Simulation summary

Task: estimate the r2SCAN+rVV10 result for LuSi3O (space group P-3m1, trigonal).
Answer: D_calc 5.18 g/cm^3, decomposition energy ΔEd (compound minus competing phases) 32 meV atom⁻¹ and cohesive energy (E_coh) 5.77 eV/atom

Q: What does linear response in r2SCAN give for Zr2O (space group P-3m1, trigonal)?
A: The electron-phonon mass enhancement parameter λ is 0.36.

Q: What does DFT-r2SCAN give for GeOs2SiS4 (space group P1, triclinic)?
A: The magnetic moment per atom is 0.00 Bohr magnetons per atom.

Q: What does r2SCAN+U give for Cr4Ti5GeO18 (space group P-1, triclinic)?
A: The computed minimum direct energy gap is 2.02 eV and the bandgap calculated with spin–orbit coupling (SOC) is 1.95 eV.

Q: What does r2SCAN+rVV10 give for Cu4Mn13Al11Te32 (space group P-4, tetragonal)?
A: The E_form is -0.48 eV/atom.

Task: estimate the DFT-HSE06 result for TlBaMg3V3O12 (space group Imma).
Answer: phonon thermal conductivity κph at room temperature in the best heat-conducting direction, calculated with HSE06 1.63 W/(m K)

Q: What does r2SCAN, with independent particles give for B1 scandium arsenide?
A: The k_film(365 nm) is 2.17 and the film RI at 365 nm is 2.92.

Q: What does DFT-HSE06 give for MgBe2O3 (space group Cmc21)?
A: The computed minimum direct energy gap is 7.25 eV, the D_calc is 3.07 g/cm^3 and the decomposition energy ΔEd (compound minus competing phases) is 49 meV atom⁻¹.

Task: estimate the DFT-HSE06 result for γ-TeO2 (space group P212121).
Answer: E_form -0.94 eV/atom
In the lab, TeO2 (P41212) shows a formation enthalpy of -77.3 kcal/mol (298 K).

Q: What does r2SCAN, of the electrons alone, at long wavelengths give for Na2SnGeI3Br3 (space group R3, rhombohedral)?
A: The refractive index anisotropy (Δn) is 0.002 and the RI is 2.253.

Q: What does r2SCAN+U give for Mg3MnO4 (space group Pm-3m, cubic) (temperature: 300) (remark: without scattering by spins)?
A: The largest eigenvalue of κ_lat (r2SCAN+U, phonon BTE, T = 300 K) is 23.96 W/(m K), the average lattice thermal conductivity of the isotopically pure crystal at room temperature (BTE, r2SCAN+U) is 24.60 W/(m K), the a-axis lattice thermal conductivity κ_lat at room temperature (r2SCAN+U, phonon BTE) is 23.96 W/(m K), the b-axis lattice thermal conductivity κl at room temperature from Boltzmann transport theory at the r²SCAN+U level is 23.96 W/(m K) and the κL along c at room temperature (r2SCAN+U, phonon BTE) is 23.96 W/(m K).

Task: estimate the DFT-r2SCAN result for Th3As4(111) surface (space group P4/nmm, tetragonal).
Answer: surface energy σ 0.87 J/m²

Task: estimate the DFT-r2SCAN result for ZnGaAs3(011) surface (space group Pnn2, orthorhombic) (remark: may be polar).
Answer: surface energy σ 0.65 J/m²

Task: estimate the Boltzmann equation in r2SCAN result for ZnBe4S5 (space group I-4) (temperature: 300).
Answer: average lattice thermal conductivity at room temperature from the Boltzmann transport equation with r2SCAN 29.41 W/(m K), lowest directional κL at room temperature (r2SCAN) 29.4 W/(m K), max/min LTC anisotropy at room temperature (DFT-r2SCAN + BTE) 1.00, mean fractional phonon linewidth at room temperature from r²SCAN Boltzmann transport calculations 0.49 % and r2SCAN BTE coherent share of κ_lat at room temperature 0.54 %

Task: estimate the DFT-r2SCAN result for Ba6SnNb4O18 (space group R-3m, rhombohedral).
Answer: mean atomic volume 14.3 Å³ per atom

Q: What does r2SCAN, at 300 K with vibrations give for Si6BAs (space group R3m, rhombohedral)?
A: The equilibrium volume at room temperature (r2SCAN + phonons) is 18.47 Å³ per atom.